r2SCAN gives the (1 0 0) surface plane of LaAsP4 in P21/m (remark: perhaps lowered by a distortion) a surface energy of 0.64 J/m².

r2SCAN predicts that the (1 1 0) surface plane of TaMo4 in I4/mmm has a surface energy of 3.05 J/m².

r2SCAN predicts that the (11-20) surface plane of Y3Cu2Ga in P-3m1 has a surface energy of 1.14 J/m².

r2SCAN+rVV10 predicts that the (0 0 1) surface plane of Al4SiO8 in P-1 (remark: may be polar) has a surface energy of 1.81 J/m².

r2SCAN gives the (3 3 1) surface plane of Pd7Cu in Fm-3m a surface energy of 1.76 J/m².

PBEsol predicts that the (4-3-11) surface plane of Pd12Te in R-3 has a surface energy of 1.50 J/m².

r2SCAN+rVV10 gives the (33-1) surface of Mg2ZnTe3 in Cc a surface energy of 0.45 J/m².

r2SCAN+rVV10 gives the (01-15) surface plane of CdGaPS in R3m (remark: may be polar) a surface energy of 0.98 J/m².